DFT results

Calculations on Ge2 Si1 Ta3 Ti3 (space group P-62m) with GGA-PBEsol yield a wavenumber of the lowest-lying optical phonon at the Brillouin zone centre (negative if imaginary) of 92.30 cm^-1.
With PET-OMat-S (machine-learned potential), we obtain for As1 Cu1 Na2 S4 (space group I-42m) a ΔE_f of -0.49 eV atom⁻¹.
With HSE, we obtain for Al2 In2 N3 Sb1 (space group Pm) (-1.5% biaxial strain in the (100) plane) (remark: doubtful) a strain energy per atom of 5.946 meV atom⁻¹.
Calculations on Cu2MnSiSe4 (space group I-42m) with TASK yield an electron effective mass m* of 0.17 m_0.